Calculated properties

According to mBJ, CaBiSbO4 (C2/m, no. 12) has an effective mass of electrons of 0.85 m₀. According to r2SCAN meta-GGA, a Ta-on-vanadium substitution (6-fold site) in V4C3Si (P63/mmc, no. 194) (12.5% Ta substitution) has a unit-cell parameter a of 2.972 Å, a unit cell dimension c of 21.79 Å, an average nearest-neighbor distance at the 6-coordinate dopant site of 2.185 Å and a change in average atomic volume of 3.406 %. According to DFT (PBEsol), Ti2Fe3Pt4 (C2/m) has a density of states N(E) averaged over approximately EF ± 0.2 eV of 0.807 states/eV per atom, an electron spin polarization in an energy window around EF of -21.47 %, a Hill-averaged shear modulus GH of 93.59 GPa, a VRH-averaged elastic modulus E of 245.6 GPa, a largest local magnetic moment (spin contribution) of 2.618 μ_B and a Poisson's ratio (Hill) of 0.312. According to r2SCAN meta-GGA, a (100)-oriented surface of Sn2HgBi2 (P-1, no. 2) (4.4 Å thick film) (remark: doubtful) has a density of states N(E) averaged over approximately EF ± 0.2 eV of 0.574 states/eV per atom. According to HSEsol+SOC, a (110)-oriented surface of Sc3HfCu2 (P4/mmm, no. 123) (9.0 Å thick film) has a vacuum work function of 3.42 eV. According to r2SCAN meta-GGA, Sc substituting for Ba in BaTaSe3 (P63/mmc) (1 in 6) has a ΔE_sub of 1.96 eV. According to PET-OMat-S (machine-learned potential), a (110)-oriented surface of Sc3Zr (P4/mmm, no. 123) (9.0 Å thick film) has a surface energy per unit area of 1.03 J/m². At the r2SCAN+D3(BJ) level, Si substituting for In (next to 1 In and 3 Se) in In2GaSe3 (C2/m) (1 in 12) shows a unit-cell parameter a of 11.23 Å, a b lattice parameter of 3.958 Å, a unit cell dimension c of 14.63 Å, an average nearest-neighbor distance at the 4-coordinate dopant site of 2.465 Å and a change in average atomic volume of -1.716 %. At the r2SCAN meta-GGA level, a neutral missing Si atom in Han purple (BaCuSi2O6) (I4/mmm, no. 139) (40 atoms per supercell) shows a total magnetization of the cell of 0.000 μ_B and a largest local magnetic moment (spin contribution) of 0.161 μ_B. At the HSE06 hybrid DFT level, a (101)-oriented surface of Mg4SnSb (P4/mmm, no. 123) (3.9 Å thick film) shows a vacuum work function of 2.81 eV. At the vdW-DF2 level, SrSm2Al2O7 (I4/mmm) shows a ΔEf of -3.44 eV per atom. At the HSE12 level, hexagonal WC (P-6m2, no. 187) shows a density of states N(E) averaged over approximately EF ± 0.4 eV of 0.080 states/eV per atom. According to HSE06+D3(BJ), a neutral missing Br atom in Cu2TeBr6 (R-3, no. 148) (36 atoms per supercell) has a computed widest band gap in the vicinity of the Fermi level of 1.255 eV, a computed electronic gap between occupied and empty levels of 1.255 eV, a total magnetization of the cell of 1 μ_B and a largest local magnetic moment (spin contribution) of 0.371 μ_B. At the HSE12s level, Sc3Ru2Co (C2/m, no. 12) shows a density of states N(E) averaged over approximately EF ± 0.4 eV of 0.473 states/eV per atom. According to HSE06 hybrid DFT, a (11-20)-oriented surface of Sr2PdGa3 (P-6m2, no. 187) (8.7 Å thick film) (remark: doubtful: it includes the strain energy of another functional's geometry) has a surface energy per unit area of 0.89 J/m². According to mTASK, CdZn2S3 (R3m) has a computed widest band gap in the vicinity of the Fermi level of 3.403 eV and a computed electronic gap between occupied and empty levels of 3.403 eV. According to DFT (PBEsol), the (110) surface of W2Cr (I4/mmm) (10.8 Å film) has a vacuum work function of 4.87 eV. According to vdW-DF2, Ta2Ti (P63/mmc) (remark: doubtful: it includes the strain energy of another functional's geometry) has a ΔEf of 0.17 eV per atom. According to DFT (PBEsol), a (10-11)-oriented surface of Pt3Al2 (P63/mmc, no. 194) (8.8 Å thick film) has a vacuum work function of 4.88 eV. At the DFT (PBEsol) level, ordered ScTa0.5Nb0.5Pd6 (I4/mmm, no. 139) shows a ΔEf of -0.69 eV per atom. According to GFN1-xTB (tight binding), ordered In0.375Ga0.625P0.5As0.5 (Cm, no. 8) has a cell volume per atom of 23.9 Å³/atom. At the r2SCAN meta-GGA level, Ti2WAl (Fm-3m, no. 225) (remark: doubtful: the average over energy may be far from the value at the Fermi level itself, and can even change the other way) shows a density of states N(E) averaged over approximately EF ± 0.2 eV of 0.653 states/eV per atom. At the r2SCAN+D3(BJ) level, a Sn-on-B substitution in Be2BO3F (R-3c, no. 167) (1 out of 6) shows a total magnetization of the cell of 1 μ_B and a largest local magnetic moment (spin contribution) of 0.133 μ_B. At the r2SCAN meta-GGA level, a (110)-oriented surface of Fe3Co2Ni3 (P4mm, no. 99) (3.4 Å thick film) shows a density of states N(E) averaged over approximately EF ± 0.2 eV of 0.878 states/eV per atom, an electron spin polarization in an energy window around EF of -63.46 % and a largest local magnetic moment (spin contribution) of 3.245 μ_B.